DFT results

## 4H-SiC, As(Si)-Hᵢ pair, 4H polytype, charge +1, spin 1/2, on the quasi-cubic site of Si, about Cs symmetry, nucleus: C with 1 H at 1.13 Å and 3 Si at 1.87 to 1.88 Å, 2.38 Å from the atom with the most spin
PBEsol on HSE06 geometries results
remark: this charge is never the stable one
A_iso(¹³C): 160 MHz
dipolar ¹³C hyperfine coupling constant T (A∥ = a_iso + 2T): 1.77 MHz
site spin magnetisation (Voronoi-cell integration): 0.072 electrons